Computed values

* Cd3Zn2SeTe4 (R3m), (11-20) surface, 6.6 Å film: HSE06 IP 5.8 eV
* Na5BrI4 (1 1 0) (I4/mmm, No. 139), 12.7 Å thick: HSE06 IP 6.7 eV
* PbCd3Se2Te2 (0 1 0) (Amm2, No. 38), 15.1 Å thick: HSEsol IP 5.6 eV
* KNa2P (1 0 0) (Pmmn, No. 59), 9.8 Å thick: TASK IP 2.7 eV
* Cd2SeTe (1 0 0) (P4/nmm, No. 129), 4.2 Å thick: sX-LDA (remark: doubtful: this k-mesh is coarse for a metal) IP 5.3 eV
* LaZrSbO6 (11-20) (P312, No. 149), 10.8 Å thick: r2SCAN+D3(BJ)-ATM IP 7.0 eV
* In5GaAs2Sb4 (1 0 0) (C2, No. 5), 13.4 Å thick: PBEsol IP 4.5 eV
* KCaBiI6 (P312), (11-20) surface, 3.9 Å film: HSE06 IP 6.8 eV
* 1T-SnSSe, sheet, 5L: HSE06@PBE (remark: doubtful) IP 6.9 eV
* Th2S2SeH2 (R-3m, No. 166), sheet, 1L: HSE06+D3(BJ) IP 7.9 eV
* ScBi2S4Cl (0 1 0) (C2/m, No. 12), 3.9 Å thick: vdW-DF-cx IP 6.4 eV
* Ba2TbNbO6 (1 0 0) (I4/m, No. 87), 5.9 Å thick: r2SCAN IP 2.6 eV